Computed values

compound & space group & method & result \\
\hline
Y$_4$InSnC$_2$ & No. 187 & r²SCAN & plasma frequency ω$_p$ 3.91 eV; rms band velocity at the Fermi level 7.70 ×10⁵ m/s; resistivity–mean free path product (ρλ) 28.2 ×10⁻¹⁶ Ω m²; lowest plasma frequency ω$_p$ 0.28 eV; largest intraband plasma frequency 4.78 eV; resistivity–mean free path product along the best axis 18.9 ×10⁻¹⁶ Ω m² \\
Y$_3$Mg$_3$PdZn$_2$ & No. 189 & r²SCAN & plasma frequency ω$_p$ 3.55 eV; rms band velocity at the Fermi level 3.18 ×10⁵ m/s; resistivity–mean free path product (ρλ) 13.6 ×10⁻¹⁶ Ω m²; lowest plasma frequency ω$_p$ 3.00 eV; largest intraband plasma frequency 4.45 eV; resistivity–mean free path product along the best axis 8.77 ×10⁻¹⁶ Ω m² \\
La$_6$CuAu$_5$ & No. 71 & r²SCAN & plasma frequency ω$_p$ 4.79 eV; rms band velocity at the Fermi level 5.65 ×10⁵ m/s; resistivity–mean free path product (ρλ) 13.1 ×10⁻¹⁶ Ω m²; lowest plasma frequency ω$_p$ 4.62 eV; largest intraband plasma frequency 4.98 eV; resistivity–mean free path product along the best axis 12.1 ×10⁻¹⁶ Ω m² \\
SrCuAs2 & Cmcm & r²SCAN & plasma frequency ω$_p$ 5.47 eV; rms band velocity at the Fermi level 9.39 ×10⁵ m/s; resistivity–mean free path product (ρλ) 16.2 ×10⁻¹⁶ Ω m²; lowest plasma frequency ω$_p$ 1.38 eV; largest intraband plasma frequency 7.63 eV; resistivity–mean free path product along the best axis 8.85 ×10⁻¹⁶ Ω m² \\
Zr6ZnGa & Pm-3 & r²SCAN & plasma frequency ω$_p$ 2.95 eV; rms band velocity at the Fermi level 4.27 ×10⁵ m/s; resistivity–mean free path product (ρλ) 26.1 ×10⁻¹⁶ Ω m² \\
MnRh$_2$Al$_3$ & No. 123 & r²SCAN & plasma frequency ω$_p$ 4.36 eV; rms band velocity at the Fermi level 6.36 ×10⁵ m/s; resistivity–mean free path product (ρλ) 17.4 ×10⁻¹⁶ Ω m²; lowest plasma frequency ω$_p$ 4.12 eV; largest intraband plasma frequency 4.81 eV; resistivity–mean free path product along the best axis 15.7 ×10⁻¹⁶ Ω m² \\
Mn3AsN & I4/mcm & r²SCAN & plasma frequency ω$_p$ 1.23 eV; rms band velocity at the Fermi level 3.02 ×10⁵ m/s; resistivity–mean free path product (ρλ) 102 ×10⁻¹⁶ Ω m²; lowest plasma frequency ω$_p$ 1.19 eV; largest intraband plasma frequency 1.30 eV; resistivity–mean free path product along the best axis 93.0 ×10⁻¹⁶ Ω m² \\
La3Sb2S & Fddd & r2SCAN+rVV10 & plasma frequency ω$_p$ 2.98 eV; rms band velocity at the Fermi level 5.67 ×10⁵ m/s; resistivity–mean free path product (ρλ) 32.3 ×10⁻¹⁶ Ω m²; lowest plasma frequency ω$_p$ 2.69 eV; largest intraband plasma frequency 3.17 eV; resistivity–mean free path product along the best axis 28.6 ×10⁻¹⁶ Ω m² \\
SrCaGa$_3$ & No. 63 & r²SCAN & plasma frequency ω$_p$ 3.16 eV; rms band velocity at the Fermi level 4.66 ×10⁵ m/s; resistivity–mean free path product (ρλ) 23.7 ×10⁻¹⁶ Ω m²; lowest plasma frequency ω$_p$ 2.11 eV; largest intraband plasma frequency 3.97 eV; resistivity–mean free path product along the best axis 15.4 ×10⁻¹⁶ Ω m² \\
HfZr$_2$Ni$_2$Pd$_2$As$_4$ & No. 6 & r²SCAN & plasma frequency ω$_p$ 1.06 eV; rms band velocity at the Fermi level 2.55 ×10⁵ m/s; resistivity–mean free path product (ρλ) 119 ×10⁻¹⁶ Ω m²; lowest plasma frequency ω$_p$ 0.86 eV; largest intraband plasma frequency 1.15 eV; resistivity–mean free path product along the best axis 95.8 ×10⁻¹⁶ Ω m² \\
Zr2Rh & I4/mmm & r²SCAN & plasma frequency ω$_p$ 3.99 eV; rms band velocity at the Fermi level 4.01 ×10⁵ m/s; resistivity–mean free path product (ρλ) 13.5 ×10⁻¹⁶ Ω m²; lowest plasma frequency ω$_p$ 3.47 eV; largest intraband plasma frequency 4.22 eV; resistivity–mean free path product along the best axis 12.3 ×10⁻¹⁶ Ω m² \\
BaCaAu$_2$Zn$_2$ & No. 164 & r²SCAN & plasma frequency ω$_p$ 4.52 eV; rms band velocity at the Fermi level 5.50 ×10⁵ m/s; resistivity–mean free path product (ρλ) 16.3 ×10⁻¹⁶ Ω m²; lowest plasma frequency ω$_p$ 2.21 eV; largest intraband plasma frequency 5.31 eV; resistivity–mean free path product along the best axis 12.6 ×10⁻¹⁶ Ω m² \\
La$_2$RhAgIn & No. 11 & r²SCAN & plasma frequency ω$_p$ 2.45 eV; rms band velocity at the Fermi level 2.92 ×10⁵ m/s; resistivity–mean free path product (ρλ) 26.5 ×10⁻¹⁶ Ω m²; lowest plasma frequency ω$_p$ 1.91 eV; largest intraband plasma frequency 3.12 eV; resistivity–mean free path product along the best axis 18.3 ×10⁻¹⁶ Ω m² \\
Sc4Pd2Ga5 & P2/m & r²SCAN & plasma frequency ω$_p$ 3.86 eV; rms band velocity at the Fermi level 4.53 ×10⁵ m/s; resistivity–mean free path product (ρλ) 16.0 ×10⁻¹⁶ Ω m²; lowest plasma frequency ω$_p$ 2.77 eV; largest intraband plasma frequency 4.92 eV; resistivity–mean free path product along the best axis 10.5 ×10⁻¹⁶ Ω m² \\
VCrFe$_{14}$ & No. 65 & r²SCAN & plasma frequency ω$_p$ 4.21 eV; rms band velocity at the Fermi level 4.34 ×10⁵ m/s; resistivity–mean free path product (ρλ) 13.5 ×10⁻¹⁶ Ω m²; lowest plasma frequency ω$_p$ 3.87 eV; largest intraband plasma frequency 4.49 eV; resistivity–mean free path product along the best axis 12.1 ×10⁻¹⁶ Ω m² \\
Cr$_5$Pt$_3$ & No. 65 & r²SCAN & plasma frequency ω$_p$ 4.04 eV; rms band velocity at the Fermi level 4.21 ×10⁵ m/s; resistivity–mean free path product (ρλ) 13.8 ×10⁻¹⁶ Ω m²; lowest plasma frequency ω$_p$ 3.91 eV; largest intraband plasma frequency 4.20 eV; resistivity–mean free path product along the best axis 13.1 ×10⁻¹⁶ Ω m² \\
Cu$_2$TiSn & No. 59 & r²SCAN & plasma frequency ω$_p$ 3.69 eV; rms band velocity at the Fermi level 3.66 ×10⁵ m/s; resistivity–mean free path product (ρλ) 14.0 ×10⁻¹⁶ Ω m²; lowest plasma frequency ω$_p$ 2.79 eV; largest intraband plasma frequency 4.17 eV; resistivity–mean free path product along the best axis 10.9 ×10⁻¹⁶ Ω m² \\
La3AuN & Cmcm & r2SCAN+rVV10 & plasma frequency ω$_p$ 3.37 eV; rms band velocity at the Fermi level 3.81 ×10⁵ m/s; resistivity–mean free path product (ρλ) 17.7 ×10⁻¹⁶ Ω m²; lowest plasma frequency ω$_p$ 2.65 eV; largest intraband plasma frequency 3.68 eV; resistivity–mean free path product along the best axis 14.6 ×10⁻¹⁶ Ω m² \\
Sc$_8$CuAg$_2$ & No. 12 & r²SCAN & plasma frequency ω$_p$ 0.95 eV; rms band velocity at the Fermi level 1.05 ×10⁵ m/s; resistivity–mean free path product (ρλ) 64.0 ×10⁻¹⁶ Ω m²; lowest plasma frequency ω$_p$ 0.89 eV; largest intraband plasma frequency 0.99 eV; resistivity–mean free path product along the best axis 59.6 ×10⁻¹⁶ Ω m² \\
SrAg2GaGe & I4mm & r²SCAN & plasma frequency ω$_p$ 5.49 eV; rms band velocity at the Fermi level 8.27 ×10⁵ m/s; resistivity–mean free path product (ρλ) 14.3 ×10⁻¹⁶ Ω m²; lowest plasma frequency ω$_p$ 4.71 eV; largest intraband plasma frequency 6.80 eV; resistivity–mean free path product along the best axis 10.4 ×10⁻¹⁶ Ω m² \\
AgIr$_4$S$_8$ & No. 12 & r²SCAN & plasma frequency ω$_p$ 1.81 eV; rms band velocity at the Fermi level 2.56 ×10⁵ m/s; resistivity–mean free path product (ρλ) 41.5 ×10⁻¹⁶ Ω m²; lowest plasma frequency ω$_p$ 0.91 eV; largest intraband plasma frequency 2.40 eV; resistivity–mean free path product along the best axis 25.4 ×10⁻¹⁶ Ω m² \\
Sr$_3$Ni$_2$Sb$_4$ & No. 12 & r2SCAN+rVV10 & plasma frequency ω$_p$ 1.34 eV; rms band velocity at the Fermi level 2.67 ×10⁵ m/s; resistivity–mean free path product (ρλ) 83.1 ×10⁻¹⁶ Ω m²; lowest plasma frequency ω$_p$ 0.84 eV; largest intraband plasma frequency 1.58 eV; resistivity–mean free path product along the best axis 62.7 ×10⁻¹⁶ Ω m² \\
La$_3$ScSb$_4$ & No. 13 & r2SCAN+rVV10 & plasma frequency ω$_p$ 1.34 eV; rms band velocity at the Fermi level 4.67 ×10⁵ m/s; resistivity–mean free path product (ρλ) 132 ×10⁻¹⁶ Ω m²; lowest plasma frequency ω$_p$ 1.30 eV; largest intraband plasma frequency 1.41 eV; resistivity–mean free path product along the best axis 120 ×10⁻¹⁶ Ω m² \\
Y$_3$Ag$_3$In$_8$ & No. 71 & r²SCAN & plasma frequency ω$_p$ 2.90 eV; rms band velocity at the Fermi level 4.54 ×10⁵ m/s; resistivity–mean free path product (ρλ) 29.4 ×10⁻¹⁶ Ω m²; lowest plasma frequency ω$_p$ 2.79 eV; largest intraband plasma frequency 3.06 eV; resistivity–mean free path product along the best axis 27.4 ×10⁻¹⁶ Ω m² \\
Ti$_4$In$_5$Al$_2$ & No. 10 & r²SCAN & plasma frequency ω$_p$ 1.51 eV; rms band velocity at the Fermi level 2.00 ×10⁵ m/s; resistivity–mean free path product (ρλ) 46.6 ×10⁻¹⁶ Ω m²; lowest plasma frequency ω$_p$ 0.80 eV; largest intraband plasma frequency 1.93 eV; resistivity–mean free path product along the best axis 31.5 ×10⁻¹⁶ Ω m² \\
Sr$_2$Mg$_3$Ga & No. 166 & r²SCAN & plasma frequency ω$_p$ 4.36 eV; rms band velocity at the Fermi level 5.67 ×10⁵ m/s; resistivity–mean free path product (ρλ) 15.5 ×10⁻¹⁶ Ω m²; lowest plasma frequency ω$_p$ 4.07 eV; largest intraband plasma frequency 4.88 eV; resistivity–mean free path product along the best axis 13.4 ×10⁻¹⁶ Ω m² \\
SrAu$_{10}$Al$_2$ & No. 69 & r²SCAN & plasma frequency ω$_p$ 4.66 eV; rms band velocity at the Fermi level 8.01 ×10⁵ m/s; resistivity–mean free path product (ρλ) 19.5 ×10⁻¹⁶ Ω m²; lowest plasma frequency ω$_p$ 4.18 eV; largest intraband plasma frequency 4.95 eV; resistivity–mean free path product along the best axis 17.4 ×10⁻¹⁶ Ω m² \\
Sc$_3$Fe$_8$Zn & No. 160 & r²SCAN & plasma frequency ω$_p$ 3.00 eV; rms band velocity at the Fermi level 3.19 ×10⁵ m/s; resistivity–mean free path product (ρλ) 22.3 ×10⁻¹⁶ Ω m²; lowest plasma frequency ω$_p$ 2.99 eV; largest intraband plasma frequency 3.02 eV; resistivity–mean free path product along the best axis 20.0 ×10⁻¹⁶ Ω m² \\
La6As2Te3Se & C2/m & r2SCAN+rVV10 & plasma frequency ω$_p$ 3.06 eV; rms band velocity at the Fermi level 5.10 ×10⁵ m/s; resistivity–mean free path product (ρλ) 28.1 ×10⁻¹⁶ Ω m²; lowest plasma frequency ω$_p$ 2.68 eV; largest intraband plasma frequency 3.23 eV; resistivity–mean free path product along the best axis 25.3 ×10⁻¹⁶ Ω m² \\
Sc$_2$Ag$_2$Ga$_3$ & No. 63 & r²SCAN & plasma frequency ω$_p$ 3.60 eV; rms band velocity at the Fermi level 4.07 ×10⁵ m/s; resistivity–mean free path product (ρλ) 16.4 ×10⁻¹⁶ Ω m²; lowest plasma frequency ω$_p$ 2.63 eV; largest intraband plasma frequency 4.80 eV; resistivity–mean free path product along the best axis 9.51 ×10⁻¹⁶ Ω m² \\
CuAuZn$_5$ & No. 74 & r²SCAN & plasma frequency ω$_p$ 6.63 eV; rms band velocity at the Fermi level 11.0 ×10⁵ m/s; resistivity–mean free path product (ρλ) 12.8 ×10⁻¹⁶ Ω m²; lowest plasma frequency ω$_p$ 5.76 eV; largest intraband plasma frequency 7.04 eV; resistivity–mean free path product along the best axis 11.5 ×10⁻¹⁶ Ω m² \\
Cu6SnGe & P-6m2 & r²SCAN & plasma frequency ω$_p$ 6.88 eV; rms band velocity at the Fermi level 9.70 ×10⁵ m/s; resistivity–mean free path product (ρλ) 10.3 ×10⁻¹⁶ Ω m²; lowest plasma frequency ω$_p$ 6.69 eV; largest intraband plasma frequency 7.26 eV; resistivity–mean free path product along the best axis 9.34 ×10⁻¹⁶ Ω m² \\